Computed values

a collision-limit estimate on PBE0-D3(BJ) run on gas-phase reaction [Sr(NH2)2]2 → 2 Sr(NH2)2 (remark: not checked against measurements) finished: log10 of an upper bound on the high-pressure rate constant in s⁻¹ at 200 °C = -12.0, log10 of an upper bound on the high-pressure rate constant in s⁻¹ at 300 °C = -6.6, log10 of an upper bound on the high-pressure rate constant in s⁻¹ at 400 °C = -2.9
a collision-limit estimate on CCSD(T)//PBE0-D3(BJ) run on gas-phase reaction GaCl2(hmds) → GaCl2 + hmds, hmds: bis(trimethylsilyl)amido (remark: not checked against measurements) finished: log10 of an upper bound on the high-pressure rate constant in s⁻¹ at 200 °C = -23.2, log10 of an upper bound on the high-pressure rate constant in s⁻¹ at 300 °C = -15.6, log10 of an upper bound on the high-pressure rate constant in s⁻¹ at 400 °C = -10.2
a collision-limit estimate on CCSD(T)//PBE0-D3(BJ) run on gas-phase reaction ZrCpMe3 → ZrCpMe2 + Me (remark: not checked against measurements) finished: log10 of an upper bound on the high-pressure rate constant in s⁻¹ at 200 °C = -15.2, log10 of an upper bound on the high-pressure rate constant in s⁻¹ at 300 °C = -9.4, log10 of an upper bound on the high-pressure rate constant in s⁻¹ at 400 °C = -5.4
a collision-limit estimate on ωB97M-V//PBE0-D3(BJ) run on gas-phase reaction [InH2Me]2 → 2 InH2Me (remark: not checked against measurements) finished: log10 of an upper bound on the high-pressure rate constant in s⁻¹ at 200 °C = 8.3, log10 of an upper bound on the high-pressure rate constant in s⁻¹ at 300 °C = 10.1, log10 of an upper bound on the high-pressure rate constant in s⁻¹ at 400 °C = 11.3
a collision-limit estimate on r2SCAN-D4//PBE0-D3(BJ) run on gas-phase reaction PEt3 → PEt2 + Et (remark: not checked against measurements) finished: log10 of an upper bound on the high-pressure rate constant in s⁻¹ at 200 °C = -9.0, log10 of an upper bound on the high-pressure rate constant in s⁻¹ at 300 °C = -3.9, log10 of an upper bound on the high-pressure rate constant in s⁻¹ at 400 °C = -0.3
a collision-limit estimate on CCSD(T)//PBE0-D3(BJ) run on the gas-phase reaction Ru(chd)(CO)3 → Ru(chd)(CO)2 + CO, chd: 1,3-cyclohexadiene (remark: not checked against measurements) finished: log10 of an upper bound on the high-pressure rate constant in s⁻¹ at 200 °C = 0.6, log10 of an upper bound on the high-pressure rate constant in s⁻¹ at 300 °C = 3.7, log10 of an upper bound on the high-pressure rate constant in s⁻¹ at 400 °C = 5.9
a collision-limit estimate on PBE0-D3(BJ) run on gas-phase reaction SiBr4 → SiBr3 + Br (remark: not checked against measurements) finished: log10 of an upper bound on the high-pressure rate constant in s⁻¹ at 200 °C = -21.4, log10 of an upper bound on the high-pressure rate constant in s⁻¹ at 300 °C = -14.6, log10 of an upper bound on the high-pressure rate constant in s⁻¹ at 400 °C = -9.8
a collision-limit estimate on CCSD(T)//PBE0-D3(BJ) run on the gas-phase reaction BaEt2 → BaEt + Et (remark: not checked against measurements) finished: log10 of an upper bound on the high-pressure rate constant in s⁻¹ at 200 °C = -0.2, log10 of an upper bound on the high-pressure rate constant in s⁻¹ at 300 °C = 3.2, log10 of an upper bound on the high-pressure rate constant in s⁻¹ at 400 °C = 5.6
a collision-limit estimate on PBE0-D3(BJ) run on the gas-phase reaction AsCl3 → AsCl2 + Cl (remark: not checked against measurements) finished: log10 of an upper bound on the high-pressure rate constant in s⁻¹ at 200 °C = -16.9, log10 of an upper bound on the high-pressure rate constant in s⁻¹ at 300 °C = -11.0, log10 of an upper bound on the high-pressure rate constant in s⁻¹ at 400 °C = -6.8
a collision-limit estimate on ωB97M(2)//PBE0-D3(BJ) run on gas-phase reaction YCp3(NH2Me) → YCp3 + MeNH2 (remark: not checked against measurements) finished: log10 of an upper bound on the high-pressure rate constant in s⁻¹ at 200 °C = 8.6, log10 of an upper bound on the high-pressure rate constant in s⁻¹ at 300 °C = 10.1, log10 of an upper bound on the high-pressure rate constant in s⁻¹ at 400 °C = 11.2
a collision-limit estimate on ωB97M-V//PBE0-D3(BJ) run on the gas-phase reaction Mo(PF3)3 → Mo(PF3)2 + PF3 (remark: not checked against measurements; a ground state's spin is unsure) finished: log10 of an upper bound on the high-pressure rate constant in s⁻¹ at 200 °C = -6.0, log10 of an upper bound on the high-pressure rate constant in s⁻¹ at 300 °C = -1.3, log10 of an upper bound on the high-pressure rate constant in s⁻¹ at 400 °C = 2.0
a collision-limit estimate on PBE0-D3(BJ) run on gas-phase reaction TaF4(NiPr2) → TaF4 + NiPr2 (remark: not checked against measurements) finished: log10 of an upper bound on the high-pressure rate constant in s⁻¹ at 200 °C = -18.1, log10 of an upper bound on the high-pressure rate constant in s⁻¹ at 300 °C = -11.5, log10 of an upper bound on the high-pressure rate constant in s⁻¹ at 400 °C = -6.8
a collision-limit estimate on PBE0-D3(BJ) run on gas-phase reaction Si(SiH3)(NMe2)3 → Si(NMe2)3 + SiH3 (remark: not checked against measurements) finished: log10 of an upper bound on the high-pressure rate constant in s⁻¹ at 200 °C = -15.8, log10 of an upper bound on the high-pressure rate constant in s⁻¹ at 300 °C = -9.8, log10 of an upper bound on the high-pressure rate constant in s⁻¹ at 400 °C = -5.6
a collision-limit estimate on CCSD(T)//PBE0-D3(BJ) run on gas-phase reaction Cu(acac)(N2) → Cu(acac) + N2, acac: acetylacetonato (remark: not checked against measurements) finished: log10 of an upper bound on the high-pressure rate constant in s⁻¹ at 200 °C = 9.0, log10 of an upper bound on the high-pressure rate constant in s⁻¹ at 300 °C = 10.4, log10 of an upper bound on the high-pressure rate constant in s⁻¹ at 400 °C = 11.3
a collision-limit estimate on PBE0-D3(BJ) run on gas-phase reaction [Hf(vinyl)4]2 → 2 Hf(vinyl)4 (remark: not checked against measurements; at the collision or kT/h limit) finished: log10 of an upper bound on the high-pressure rate constant in s⁻¹ at 200 °C = 13.0
a collision-limit estimate on r2SCAN-D4//PBE0-D3(BJ) run on gas-phase reaction CaBr2 → CaBr + Br (remark: not checked against measurements) finished: log10 of an upper bound on the high-pressure rate constant in s⁻¹ at 200 °C = -31.4, log10 of an upper bound on the high-pressure rate constant in s⁻¹ at 300 °C = -23.0, log10 of an upper bound on the high-pressure rate constant in s⁻¹ at 400 °C = -17.2
a collision-limit estimate on ωB97M-V//PBE0-D3(BJ) run on gas-phase reaction VO(OEt)3 → VO(OEt)2 + OEt (remark: not checked against measurements; unsure, as CCSD(T) disagrees) finished: log10 of an upper bound on the high-pressure rate constant in s⁻¹ at 200 °C = -16.6, log10 of an upper bound on the high-pressure rate constant in s⁻¹ at 300 °C = -10.2, log10 of an upper bound on the high-pressure rate constant in s⁻¹ at 400 °C = -5.7
a collision-limit estimate on PBE0-D3(BJ) run on gas-phase reaction [Y(OiPr)3]2 → 2 Y(OiPr)3 (remark: not checked against measurements) finished: log10 of an upper bound on the high-pressure rate constant in s⁻¹ at 200 °C = -7.5, log10 of an upper bound on the high-pressure rate constant in s⁻¹ at 300 °C = -2.1, log10 of an upper bound on the high-pressure rate constant in s⁻¹ at 400 °C = 1.7
a collision-limit estimate on r2SCAN-D4//PBE0-D3(BJ) run on gas-phase reaction Ga(NHtBu)3 → Ga(NHtBu)2 + NHtBu (remark: not checked against measurements) finished: log10 of an upper bound on the high-pressure rate constant in s⁻¹ at 200 °C = -13.5, log10 of an upper bound on the high-pressure rate constant in s⁻¹ at 300 °C = -7.5, log10 of an upper bound on the high-pressure rate constant in s⁻¹ at 400 °C = -3.3
a collision-limit estimate on r2SCAN-D4//PBE0-D3(BJ) run on the gas-phase reaction Si(NMe2)2(OiPr)2 → Si(NMe2)(OiPr)2 + NMe2 (remark: not checked against measurements) finished: log10 of an upper bound on the high-pressure rate constant in s⁻¹ at 200 °C = -22.1, log10 of an upper bound on the high-pressure rate constant in s⁻¹ at 300 °C = -14.6, log10 of an upper bound on the high-pressure rate constant in s⁻¹ at 400 °C = -9.3
a collision-limit estimate on r2SCAN-D4//PBE0-D3(BJ) run on gas-phase reaction [InH2(OiPr)]2 → 2 InH2(OiPr) (remark: not checked against measurements) finished: log10 of an upper bound on the high-pressure rate constant in s⁻¹ at 200 °C = -2.9, log10 of an upper bound on the high-pressure rate constant in s⁻¹ at 300 °C = 1.2, log10 of an upper bound on the high-pressure rate constant in s⁻¹ at 400 °C = 4.1
a collision-limit estimate on r2SCAN-D4//PBE0-D3(BJ) run on gas-phase reaction GeCl3(NH2) → GeCl3 + NH2 (remark: not checked against measurements) finished: log10 of an upper bound on the high-pressure rate constant in s⁻¹ at 200 °C = -17.5, log10 of an upper bound on the high-pressure rate constant in s⁻¹ at 300 °C = -11.3, log10 of an upper bound on the high-pressure rate constant in s⁻¹ at 400 °C = -7.0
a collision-limit estimate on ωB97M-V//PBE0-D3(BJ) run on the gas-phase reaction AlMe2Cl(CO) → AlMe2Cl + CO (remark: not checked against measurements; at the collision or kT/h limit) finished: log10 of an upper bound on the high-pressure rate constant in s⁻¹ at 200 °C = 13.0
a collision-limit estimate on ωB97M(2)//PBE0-D3(BJ) run on the gas-phase reaction Ru(acnac)3 → Ru(acnac)2 + acnac, acnac: 4-methylamino-3-penten-2-onato (remark: not checked against measurements) finished: log10 of an upper bound on the high-pressure rate constant in s⁻¹ at 200 °C = -17.2, log10 of an upper bound on the high-pressure rate constant in s⁻¹ at 300 °C = -10.4, log10 of an upper bound on the high-pressure rate constant in s⁻¹ at 400 °C = -5.7
a collision-limit estimate on ωB97M(2)//PBE0-D3(BJ) run on gas-phase reaction Hf(NMe2)(OMe)3 → Hf(OMe)3 + NMe2 (remark: not checked against measurements) finished: log10 of an upper bound on the high-pressure rate constant in s⁻¹ at 200 °C = -21.1, log10 of an upper bound on the high-pressure rate constant in s⁻¹ at 300 °C = -13.8, log10 of an upper bound on the high-pressure rate constant in s⁻¹ at 400 °C = -8.7
a collision-limit estimate on ωB97M(2)//PBE0-D3(BJ) run on gas-phase reaction [ZnMe(NEtMe)]2 → 2 ZnMe(NEtMe) (remark: not checked against measurements) finished: log10 of an upper bound on the high-pressure rate constant in s⁻¹ at 200 °C = 5.0, log10 of an upper bound on the high-pressure rate constant in s⁻¹ at 300 °C = 7.6, log10 of an upper bound on the high-pressure rate constant in s⁻¹ at 400 °C = 9.4
a collision-limit estimate on ωB97M(2)//PBE0-D3(BJ) run on gas-phase reaction NbF5(PMe3) → NbF5 + PMe3 (remark: not checked against measurements) finished: log10 of an upper bound on the high-pressure rate constant in s⁻¹ at 200 °C = 5.0, log10 of an upper bound on the high-pressure rate constant in s⁻¹ at 300 °C = 7.1, log10 of an upper bound on the high-pressure rate constant in s⁻¹ at 400 °C = 8.6
a collision-limit estimate on PBE0-D3(BJ) run on gas-phase reaction SiH3(NCO) → SiH3 + NCO (remark: not checked against measurements) finished: log10 of an upper bound on the high-pressure rate constant in s⁻¹ at 200 °C = -34.4, log10 of an upper bound on the high-pressure rate constant in s⁻¹ at 300 °C = -25.3, log10 of an upper bound on the high-pressure rate constant in s⁻¹ at 400 °C = -18.8
a collision-limit estimate on r2SCAN-D4//PBE0-D3(BJ) run on gas-phase reaction BEt2 → BEt + Et (remark: not checked against measurements) finished: log10 of an upper bound on the high-pressure rate constant in s⁻¹ at 200 °C = -16.2, log10 of an upper bound on the high-pressure rate constant in s⁻¹ at 300 °C = -10.0, log10 of an upper bound on the high-pressure rate constant in s⁻¹ at 400 °C = -5.7
a collision-limit estimate on CCSD(T)//PBE0-D3(BJ) run on gas-phase reaction YCp2Me → YCp2 + Me (remark: not checked against measurements; the program warned about an electronic state) finished: log10 of an upper bound on the high-pressure rate constant in s⁻¹ at 200 °C = -14.2, log10 of an upper bound on the high-pressure rate constant in s⁻¹ at 300 °C = -8.7, log10 of an upper bound on the high-pressure rate constant in s⁻¹ at 400 °C = -4.8
a collision-limit estimate on r2SCAN-D4//PBE0-D3(BJ) run on the gas-phase reaction Sn(OH)2 → Sn(OH) + OH (remark: not checked against measurements) finished: log10 of an upper bound on the high-pressure rate constant in s⁻¹ at 200 °C = -26.1, log10 of an upper bound on the high-pressure rate constant in s⁻¹ at 300 °C = -18.5, log10 of an upper bound on the high-pressure rate constant in s⁻¹ at 400 °C = -13.2
a collision-limit estimate on CCSD(T)//PBE0-D3(BJ) run on gas-phase reaction BiMe2(OiPr) → BiMe2 + OiPr (remark: not checked against measurements) finished: log10 of an upper bound on the high-pressure rate constant in s⁻¹ at 200 °C = -10.2, log10 of an upper bound on the high-pressure rate constant in s⁻¹ at 300 °C = -5.1, log10 of an upper bound on the high-pressure rate constant in s⁻¹ at 400 °C = -1.5